With r2SCAN-D4//ωB97X-D3(BJ), we obtain for the gas-phase dissociative ionization e⁻ + Hf(MeCp)2 → Hf(MeCp) + MeCp⁺ + 2 e⁻ (remark: not checked against measurements; a ground state's spin is unsure) an E$_{th}$ (thermochemical, 0 K) of 12.38 eV.
With PBEsol, we obtain for a single Cu adatom at a close-packed step on vicinal Ag(100) (remark: the same calculation in r2SCAN+rVV10 missed its lab check on metal adatoms) an E$_{ads}$(step foot) relative to the gas-phase atom (negative = exothermic) of -3.355 eV.
With r2SCAN, we obtain for H_i in a-In-Zn-O (In:Zn = 2:1) (model 1 (168 atoms/cell)) (remark: a learned potential made the glass; the activation energy is too high, to judge by measurements) a percolation barrier for migration, referenced to the deepest site, charge +1 of 1.25 eV.
Calculations on the isolated neutral P–Ta diatomic system (lowest electronic state located, positive if the negative end points away from Ta) with scalar-relativistic r2SCAN yield a dipole moment at a separation of 0.6 Å of 3.86 D, a dipole moment at a separation of 0.7 Å of 3.47 D, a dipole moment at a separation of 0.8 Å of 2.79 D, a dipole moment at a separation of 0.9 Å of 2.28 D, a dipole moment at a separation of 1 Å of 1.42 D and a dipole moment at a separation of 1.1 Å of 0.27 D.
Calculations on the reaction BH3(g) → BH2* + H* (dissociative adsorption; BH2 goes to the Sn atom and H to the Ge atom) at the two atoms of one dimer (bare Ge and bare Sn) on otherwise H-covered Ge(001)-2×1 (2.56 nm² cell) with HSE06-D3(BJ)//r2SCAN+rVV10 with a ωB97M-V cluster correction (remark: not checked against measurements) yield a reactant adsorption energy (negative if bound) of -1.08 eV and an energy change on going from the separated reactants to the product of -1.32 eV.
Calculations on F interstitial at the Σ3 (112)[1$\bar{1}$0] symmetric tilt grain boundary in CsCl-type RuAl (lowest-energy site, one solute atom per 0.87 nm²) with r2SCAN (remark: the host has moments that may be an artifact) yield a distance from the F solute to the nearest Al atom of 1.76 angstrom, a distance from the F solute to the nearest Ru atom of 2.31 angstrom, a Q$_{Bader}$(F solute) of -0.99 e and a Voronoi cell volume of the F solute of 10.3 Å^3.
Calculations on the aqueous ionization of [Sb(OH)$_{2}$(H$_{2}$O)$_{2}$]⁺ to [Sb(OH)$_{3}$] and H⁺ accompanied by H$_{2}$O loss with ωB97M-V/SMD//B3LYP-D4 with 12 explicit outer waters (remark: this method missed its lab check; the method's mean absolute error on like measurements is 1.6 log units) yield a pKa value at 25 °C of 2.5 and a standard Gibbs free energy of reaction at 25 °C of 14.2 kJ mol⁻¹.
With CCSD(T)//ωB97X-D3(BJ), we obtain for dissociative electron capture by gaseous RuFCl to give RuCl + F⁻ (remark: not checked against measurements) an E$_{th}$ (thermochemical, 0 K) of 1.65 eV.
With r2SCAN+rVV10, we obtain for the etch step (*O)3TiF + HCl(g) → (*O)2TiClF···*OH (HCl adding across the Ti-O back bond; Ti in place of the reacting Si atom) on α-cristobalite SiO$_{2}$(101) at a single-silanol coverage of 4.9 groups/nm² (in-plane cell area of 1.63 nm²) a product Ti-Cl bond length (new bond) of 2.32 angstrom and a product O-H bond length (new bond) of 0.97 angstrom.
Calculations on a Zn atom (neighbours O at 1.96 and 1.96 Å; H at 1.62 and 1.72 Å; nearest metal Zn at 2.75 Å; 1.62 Å from the defect) at an O vacancy holding two H (charge 0; as two H on metals; the missing O was bonded to 4 Zn; nearest metals Zn at 1.7 Å, Zn at 1.8 Å, Zn at 2.8 Å, Zn at 2.9 Å and Zn at 3.7 Å) in a-GaZnO (Ga:Zn = 1:5) with r2SCAN (remark: such values missed their lab check; a learned potential made the glass) yield a ⁶⁷Zn quadrupole coupling constant (C_Q) of -16.2 MHz and an electric field gradient asymmetry parameter of 0.46.
Calculations on the Ta interstitial (Ta$_{\mathrm{i}}$) in 4H-carborundum (4H polytype, charge 0, spin 1/2, about C3v symmetry, nucleus: Si with 4 C at 1.87 to 1.89 Å, 3.68 Å from the atom with the most spin, mean of 3 alike) with r2SCAN on HSE06 geometries (remark: the isotropic part lacks core polarization) yield an isotropic hyperfine interaction with the ²⁹Si nucleus of -9.20 MHz and an A$_{dip}$(²⁹Si) (A∥ = A$_{iso}$ + 2A_dip) of -0.91 MHz.
Calculations on an O atom (bonded to 1 In, 1 Ga and 1 Zn; 3.66 Å from the defect) at interstitial H (charge -1; as a hydroxyl; nearest metals Ga at 2.6 Å, In at 2.7 Å, In at 2.7 Å, In at 2.9 Å and Zn at 3.0 Å) in low-density non-crystalline InGaZnO$_{4}$ (mass density 5.24 g/cm³) with HSE06 on r2SCAN geometries (remark: such values missed their lab check; a learned potential made the glass; metals trap two of the electrons, and in HSE06 such forms are almost never as stable as charge +1; includes a lasting rearrangement of the glass) yield a C_Q(¹⁷O) of -5.68 MHz.
Calculations on the tetragonal (P42/nmc) phase of ZrO$_{2}$ doped with Be on 9.38% of cation sites, with 4.69% of the O sites vacant for charge compensation (fully relaxed Zr$_{29}$Be$_{3}$O$_{61}$ supercell, one special quasi-random structure) with LDA (remark: the same calculation in r2SCAN+rVV10 missed its lab check; the tetragonal cell is distorted, and is tetragonal only on average) yield an ε$_{r}$^S (static, mean) of 25.4, a smallest principal component of the clamped static dielectric tensor of 24.4, an intermediate principal clamped static permittivity ε^S of 25.1 and a highest principal static k value at fixed strain of 26.8.
With HSE06 + transition-state theory with r2SCAN prefactors, we obtain for H_i defect in amorphous In-Ga-Zn oxide, cation ratio In:Ga:Zn = 2:1:3 (model 1 (162 atoms/cell)) (remark: a learned potential made the glass; the activation energy is too high, to judge by measurements) a log₁₀ D$_{q}$ (cm² s⁻¹), q = +1, at 100 °C of -20.0, a log₁₀ D$_{q}$ (cm² s⁻¹), q = +1, at 200 °C of -16.1, a log₁₀ D$_{q}$ (cm² s⁻¹), q = +1, at 300 °C of -13.6 and a log₁₀ D$_{q}$ (cm² s⁻¹), q = +1, at 400 °C of -11.8.
With r2SCAN, we obtain for an O atom (of a hydroxyl; neighbours In at 2.24 Å (which has 6 O), In at 2.26 Å (6 O), In at 2.27 Å (6 O); H at 0.996 Å; 1.0 Å from the defect) at interstitial H (charge -1; as a hydroxyl; nearest metals In at 2.9 Å, In at 2.9 Å, In at 2.9 Å, In at 3.0 Å and In at 3.0 Å) in In$_{2}$O$_{3}$ in the amorphous state (remark: not checked against measurements; a learned potential made the glass; it may ionize in a larger cell; metals trap two of the electrons, and in HSE06 such forms are almost never as stable as charge +1; includes a lasting rearrangement of the glass; without the cell's charged background, about 0.2 eV higher per unit of positive charge; with the core hole its sign may differ) an initial-state O 1s core-level binding energy shift relative to the O average in the defect-free film of 1.14 eV and an initial-state O 1s core-level binding energy shift relative to the same atom in the defect-free structure of 1.34 eV.
With r2SCAN, we obtain for the O vacancy at the inversion domain boundary of the type IDB* on (10-10) in ZnO (P63mc) (charge 0) a defect relaxation volume away from the fault, in the bulk-like region of -10.1 Å^3.
With r2SCAN + T-matrix and Boltzmann transport, we obtain for As on Al's site in alpha-Al2O3 (R-3c) (neutral, 1e20 defects/cm³) (remark: this method missed its lab check) a mean phonon scattering rate at 2 THz due solely to defect-induced IFC changes of 0.45 ns⁻¹, a mean phonon scattering rate at 3 THz due solely to defect-induced IFC changes of 2.5 ns⁻¹, a mean phonon scattering rate at 4 THz due solely to defect-induced IFC changes of 8.7 ns⁻¹, a mean phonon scattering rate at 6 THz due solely to defect-induced IFC changes of 84 ns⁻¹, a mean phonon scattering rate at 8 THz due solely to defect-induced IFC changes of 160 ns⁻¹ and a mean phonon scattering rate at 12 THz due solely to defect-induced IFC changes of 120 ns⁻¹.
Calculations on a P substitutional on O (P$_{\mathrm{O}}$) in monoclinic hafnium(IV) oxide (P2$_{1}$/c) (charge +1, on the O site with 3 Hf at 2.04 to 2.14 Å, atom: Hf with 6 O at 2.04 to 2.23 Å and 1 P at 2.48 Å, 2.3 Å from the defect) with PBEsol ΔSCF on r2SCAN geometries (remark: such values missed their lab check, which had only other elements; the frozen core may make Hf's shifts 10 to 20% too large) yield a ΔBE(Hf 4f) vs. defect-free bulk of -0.22 eV.
Calculations on polar Pca2₁ Hf$_{0.5}$Zr$_{0.5}$O$_{2}$ containing Mg on 3.12% of cation sites together with compensating O-site vacancies on 1.56% of O sites (ε = +2% (biaxial), (001) film, Zr$_{16}$Hf$_{15}$MgO$_{63}$ SQS supercell, uniform P reversal, spacer and polar layers trading places) with r2SCAN (remark: not checked against measurements) yield a polarization switching barrier of 12.0 meV per formula unit, a relative energy of the reversed state (initial state = 0, dopants not redistributed) of 10.1 meV per formula unit and a spontaneous polarization P$_{s}$ (half the switched charge along c) of 39.6 μC/cm².
With r2SCAN+rVV10 on rescaled rev-vdW-DF2 geometries, we obtain for a layer of atomic H on the Mo(110) surface (H coverage of 10.7 atoms/nm²) (remark: the same calculation in rev-vdW-DF2 missed its lab check on pure metals) a mean adsorption energy per H atom (H taken from gaseous ½ H2, negative if exothermic) of -0.80 eV.
Calculations on a surface Ir atom (bonded to 9 Ir, and to Cl and Mo of the adsorbate; 0.1 Å above the adsorbate-free surface's top heavy atom; one of 2 alike) beside intact adsorbed MoCl5 on bare Ir(111) (coverage 0.98 per nm²) with r2SCAN ΔSCF on r2SCAN+rVV10 geometries (remark: its lab check passed, but had no case like this; may be in another magnetic state) yield an Ir 4f7/2 core-level binding energy (CLBE, Fermi-level reference, aligned to one measured peak) of 60.38 eV, an Ir 4f7/2 CLS relative to the substrate component of -0.43 eV, an initial-state contribution to the Ir 4f7/2 core-level shift relative to the substrate peak of -0.22 eV and a ΔBE_final(Ir 4f7/2) vs. substrate peak of -0.21 eV.
With DD-PBE0 on r2SCAN geometries, we obtain for aluminum interstitial in amorphous HfO$_{2}$ (defect charge +3, E$_{F}$ at mid-gap, mean over cells (lowest-energy site in each)) (remark: not checked against measurements; a learned potential made the glass; the glass settled further in some cells) a formation energy with μ_Al set to the energy of an isolated Al atom of -7.12 eV.
With rev-vdW-DF2//r2SCAN+rVV10, we obtain for the reaction NH2* + H* → NH3(g) (recombinative desorption) at two neighbouring top atoms (Ga-NH2 and Ga-H) on otherwise H-passivated GaN(0001) slab in which one In replaces the nearest like top-layer atom not bonded to the reactive site (3/4 ML H, 1.05 nm² supercell) (remark: r2SCAN+rVV10 missed its lab check on barriers) a barrier height of 1.16 eV, a reverse activation energy from the adsorbed products of 0.46 eV and a ΔE‡_overall, largest rise from any state to a subsequent one, desorption step included of 2.34 eV.
With B2GP-PLYP-D3(BJ)//ωB97X-D3(BJ), we obtain for gaseous NbOCl⁻ (quartet, anion of: chlorooxoniobium) (remark: the doublet is spin-contaminated, so the true gap may differ much) an electronic energy of the doublet relative to the quartet of 0.27 eV.